Th$_{4}$Si$_{2}$AsSe [I4/mmm] by r²SCAN+rVV10 => number of electrons in occupied 6d states per Th atom 2.7, E$_{F}$-referenced center of mass of the occupied Th 6d partial DOS -2.81 eV, number of electrons in occupied 5f states per Th atom 0.5, E$_{F}$-referenced center of mass of the occupied Th 5f partial DOS -1.71 eV, number of electrons in occupied 3p states per Si atom 2.9, E$_{F}$-referenced center of mass of the occupied Si 3p partial DOS -1.97 eV
Ba$_{3}$(CO$_{3}$)Cl$_{4}$ [Pnma] by r2SCAN => number of electrons in occupied 5p states per Ba atom 6.0, Ba 5p-band center vs. VBM (occupied states) -10.73 eV, number of electrons in occupied 2p states per C atom 1.4, C 2p-band center vs. VBM (occupied states) -5.59 eV, number of electrons in occupied 2p states per O atom 4.9, O 2p-band center vs. VBM (occupied states) -2.82 eV